- HfTaB4(0001) surface (P6/mmm, hexagonal): r2SCAN surface energy per unit area 3.2 J/m2
- HgSiF6 (R-3, rhombohedral): r2SCAN ΔHf -2.7 eV per atom
- WO2 (P212121, orthorhombic): r2SCAN+U theoretical minimum direct energy gap 1.34 eV, theoretical Eg^SOC 1.29 eV
- SnSb2Te4 (R-3m): HSE06 theoretical VBM–CBM gap 0.5 eV
- MgBe3O4 (Pmn21, orthorhombic): r2SCAN modulus of rigidity 107 GPa, Young's modulus of elasticity 271 GPa
- V5Si2N8 (P-6m2): r2SCAN (remark: the magnetic order is undecided) magnetic moment per atom 0.0 μB per atom
- Ag2ZnSnTe4 (I-4): HSE06 mean atomic volume 32 Å3/atom
- AlSi2C2N(10-10) surface (P63mc, hexagonal): r2SCAN ionization potential 4.9 eV
- Ca2Rh3In (P63/mmc, hexagonal): r2SCAN volumetric mass density 7.29 g/cm^3, E_hull (compound itself excluded from the hull) 22 meV per atom, cohesive energy 4.33 eV per atom, density of states at the Fermi level 0.57 per eV per atom
- Fe3Ge (Pm-3m, cubic): phonons alone in PBEsol, with the spins held in order, at 300 K resistivity due to electron-phonon scattering at 300 K 23.71 micro-ohm cm, phonon-limited electron mean free path at 300 K 12.9 nm
- MgTi(BO3)2 (R-3, rhombohedral), temperature: 300, grain: 20: HSE06 component of the lattice thermal conductivity tensor along c at 300 K (DFT-HSE06, BTE) 8.52 W m⁻¹ K⁻¹
- RbTlEr4Ta2W4O24 (C2, monoclinic): PBE0 static relative permittivity 16
- ordered Hf0.875Ti0.125O2 (F-43m, cubic): PBEsol magnetic moment per atom 0.0 μB per atom
- LaHfSi4C2N5 (Cmc21), temperature: 300: Boltzmann equation in r2SCAN average lattice thermal conductivity at 300 K (r2SCAN) 4.47 W m⁻¹ K⁻¹, lattice thermal conductivity along the least conductive direction at 300 K (BTE, r2SCAN) 4.04 W m⁻¹ K⁻¹, ratio of κL in the most conductive direction to that in the least conductive at 300 K (Boltzmann transport, r²SCAN) 1.18, mean relative phonon linewidth at 300 K (r2SCAN) 1.4 %, proportion of κL due to wave-like phonon tunnelling at 300 K (Boltzmann equation, r2SCAN) 8.45 %
- Ca4HoAl15 (R-3m, rhombohedral): PBEsol modulus of rigidity 60 GPa, Young's modulus of elasticity 138 GPa
- ScZrTc4(10-10) surface (P63mc, hexagonal): r2SCAN surface energy per unit area 2.4 J/m2
- Cs5BiMo4O16 (C2/c, monoclinic): r2SCAN volumetric mass density 4.78 g/cm^3, E_hull (compound itself excluded from the hull) -8 meV per atom, cohesive energy 5.03 eV per atom
- CaIn2Se3 (P-3m1, trigonal): r2SCAN+rVV10 width of the transparency window above the lowest plasmon 0.95 eV, width of the photon-energy range with indefinite permittivity 0.08 eV, CIELAB chroma 16, color coordinate L* 57, CIELAB red–green component 1, b* component in CIE L*a*b* color space -16
- calcite CaCO3 (R-3c), temperature: 300: r2SCAN phonon thermal conductivity along the c axis at 300 K from r2SCAN Boltzmann transport calculations 2.94 W m⁻¹ K⁻¹; vs experimental value: thermal conductivity 5.4 W/(m K) (calcite, single crystal, along c, 273 K)
- BaAlGe (P63/mmc), spin-orbit: if heavy: linear response in r2SCAN λe-ph 1.35
- Rb4ZnP2 (R-3m, rhombohedral): G0W0@r2SCAN, with spin-orbit coupling where it matters, averaged at 300 K, over all directions average electron effective mass (G0W0) 0.30 m0
- Ge2TeSe (R-3m): r2SCAN mean atomic volume 24 Å3/atom
- La2InGaO6 (P21/c, monoclinic), wavelength: 193, thickness: 2000, diameter: 50, bias: 3, gap: HSE06, bands: semilocal: a photodiode's simulation (drift-diffusion, with HSE06's gap and AMSET on r2SCAN's bands) photodetector bandwidth 3.98 GHz, quantum efficiency at a wavelength of 193 nm 100 %, product of 3 dB bandwidth and QE 3.98 GHz, J_sat 611.6 A/cm²
- InSb-IV(010) surface (Cmcm, orthorhombic): r2SCAN+rVV10 electron work function 4.4 eV; vs experimental value: InSb (zinc blende, F-43m): work function 4.77 eV